α-cristobalite SiO2 cut along the (101) plane and hydroxylated to 4.9 Q³ Si–OH groups per nm², etch step (*NH)SiF3 + HF(g) → *NH2 + SiF4(g) (HF breaking the last Si-N back bond), cell area 1.63 nm² / r2SCAN+rVV10 (remark: this method missed its lab check on barriers; the reference surface relaxed to a lower form; the saddle covers only part of the step) / forward barrier from the adsorbed state 0.88 eV / ΔE‡ measured from the separated reactants 0.22 eV / backward barrier from a reaction intermediate 1.08 eV